DFT results

MnNi₆Al in P4/mmm, tetragonal | r2SCAN | ⟨q_Bader⟩(Mn): 0.69 e | ⟨q_Bader⟩(Ni): -0.46 e | ⟨q_Bader⟩(Al): 2.04 e
RbCeHg₂I₈ in P1̄, triclinic | r²SCAN+U | atomic volume: 49 Å^3/atom
MgSe₂O₆F₂ in P3̄, trigonal | HSE06 | theoretical electronic band gap: 5.9 eV
Ca₃Ga₃Sn₂O₁₂ in Ia3̄d, cubic | HSE06 | theoretical electronic band gap: 0.0 eV
weberite-type Na₂Te₂O₇ | r2SCAN | ⟨q_Bader⟩(Na): 0.90 e | ⟨q_Bader⟩(Te): 3.47 e | ⟨q_Bader⟩(O): -1.25 e
Ta2Mo5 in R-3m | r2SCAN | rigidity modulus: 112 GPa | Young modulus: 293 GPa | Poisson's ratio σ: 0.31 | mass density: 12.3 g/cc | bulk modulus B: 255 GPa | A_U: 0.32
Sr5Sn2As6 in Pbam | r²SCAN+rVV10 | EFG V_zz (Sn): -4.90 ×10²¹ V/m² | Sn-site field-gradient asymmetry parameter: 0.55
HfPt₅P in P4/mmm, tetragonal | r2SCAN | ρλ along the worst axis: 31.4 ×10⁻¹⁶ Ω m²
Cs2Am(AsO4)2 in I41/amd | r2SCAN | energy above the convex hull: 36 meV/atom | E_coh per atom: 4.44 eV per atom | mass density: 5.46 g/cc | formation enthalpy with spin-orbit coupling: -1.997 eV per atom
Eu₂H₃Br in P3̄m1, trigonal | r2SCAN | occupation n_4p per Br atom: 5.3 | band center ε_4p − E_VBM of occupied Br states: -6.42 eV
Er₂CoAl₃ in P6₃/mmc, hexagonal | r2SCAN | atomic volume: 18 Å^3/atom
BaFe2(P2O7)2 in P-1 | r²SCAN+U | spacing between the uppermost valence band and the next one of like spin: 0.00 eV